crystal  space group  method  polycrystalline shear modulus in the Voigt-Reuss-Hill approximation [GPa]  aggregate Young's modulus Y (VRH) [GPa]  single-crystal elastic constant C11 [GPa]  single-crystal elastic constant C12 [GPa]  single-crystal elastic constant C44 [GPa]  isotropic Poisson ratio (VRH)
HfIr₇  Fm3̄m  PET-OMat-S (machine-learned potential)  184.9  459.8  479.8  207.9  227.2  0.243